Task: estimate the transition-state theory on r2SCAN+rVV10 result for the reaction Ru(tmm)(CO)3 → Ru(tmm)(CO)2* + CO (Ru(tmm)(CO)3 = tricarbonyl(trimethylenemethane)ruthenium) at a full inhibitor layer of butanethiol (bound by BuSH + OH* → C4H9S* + H2O; 5.2 per nm²) on amorphous InGaZnO4 surface with an OH density of 6.9 nm⁻² (1.16 nm² supercell, gas pressure 10 Pa) (remark: not checked against measurements; from a constrained structure, not a true saddle; one patch of a glass that a learned potential made; the slab has a lower form; with estimated vibrations).
Answer: lg(A/s⁻¹) for the forward reaction of the adsorbed reactant, T = 250 °C 13.1 and log10(k/s⁻¹) from the adsorbed state at 250 °C -43.7

Q: What does RPBE//r2SCAN+rVV10 give for the reaction O-H* + O-ZrCl3* → (O)2ZrCl2* + HCl (later ligand exchange; following O-H* + ZrCl4 → O-ZrCl3* + HCl; the grafted Zr is bonded to one O and two OH of the surface) on hydroxylated α-Al2O3(0001), with 15.3 bridging OH per nm² (1.37 nm² cell) (remark: r2SCAN+rVV10 missed its lab check on barriers; other bonds change too)?
A: The energy barrier is 1.48 eV, the reverse barrier from an intermediate is 0.53 eV and the ΔE‡_overall, largest rise from any state to a subsequent one, desorption step included is 1.48 eV.

Task: estimate the transition-state theory on HSE06-D3(BJ)//r2SCAN+rVV10 result for the reaction O-H* + AlCl3 → O-AlCl2* + HCl at a full inhibitor layer of (dimethylamino)trimethylsilane (bound by SiMe3(NMe2) + H* → SiC3H9* + C2H7N; 0.7 per nm²) on amorphous SiO2 with a methylated surface, used as a model of SiOCH, having 2.8 Si-CH3 and 1.4 OH per square nanometer (1.45 nm² supercell, gas pressure 10 Pa) (remark: not checked against measurements; from a constrained structure, not a true saddle; one patch of a glass that a learned potential made; the slab may have a lower form; with estimated vibrations).
Answer: log10(k/s⁻¹) from the adsorbed state at 250 °C -3.8

Task: estimate the RPBE on r2SCAN geometries result for Ni_Ta at the (0001) stacking fault in tantalum disilicide (P6222) (rigid-body shift (1/6)[2-1-10]) (remark: not checked against measurements; a lower structure may be missing).
Answer: ΔE_seg (site adjacent to the fault plane, nearest position, negative = segregation favored) 0.357 eV and E_seg at the most stable site near the fault, negative for binding -0.165 eV